| Compound | Functional | Remark | dTS(ad–Si), shortest, lowest-barrier hop [angstrom] | Adatom z coordinate at the saddle point of the easiest hop, with the clean surface's topmost atom at z = 0 [angstrom] | Bader charge at the saddle point for the most favorable hop [e] | Magnitude of the adatom's Hirshfeld spin moment at the transition state of the lowest-barrier hop [μB] |
|---|---|---|---|---|---|---|
| lone Os adatom on the bare (010) face of NiSi (space group No. 62 in the Pnma setting, b shortest) | r²SCAN+rVV10 | the thin slab distorts; the surface is metastable, as it has a lower form | 2.25 | 0.17 | -1.28 | 0.00 |